Computed values

[DFT-PBEsol] Zr3TiO8 (I-42m): ε(0) = 43
[LDA (VWN)] N5 Nb1 Ti3 Zr1 (I4mm): average DOS within approximately ±0.4 eV of the Fermi level = 0.415 states/eV per atom
[SevenNet-l3i5 (machine-learned potential)] SbVSe4 (Imma), (110) surface, 7.7 Å film: E_surf = 0.0 J/m²
[DFT-PBE] (100)-oriented As2 Pb1 Pd2 surface (P4/nmm), 8.8 Å slab: work function φ = 4.6 eV
[DFT (LDA)] (10-10)-oriented C1 Ge3 surface (P63mc), 6.2 Å slab: average DOS within approximately ±0.2 eV of the Fermi level = 0.469 states/eV per atom
[DFT-PBE] Li2MnCoAs2 (P-4m2), Sn substituting for As, 25% Sn (remark: doubtful): a-axis length = 3.858 Å, c = 6.386 Å, mean dopant–neighbour distance over the 9 closest atoms = 2.689 Å, ΔV_atom/V_atom = 5.333 %
[DFT-r2SCAN] Cd1 Sr1 (Pm-3m): a-axis length = 4.041 Å, ρ = 5.033 g/cm^3, mean nearest-neighbor separation = 3.500 Å, minimum interatomic distance = 3.500 Å; vs experiment: a = 4.011 Å (CsCl type)
[DFT (LDA)] WMoS4 (Pm), sheet, 2 layers (remark: doubtful): ionization potential = 5.4 eV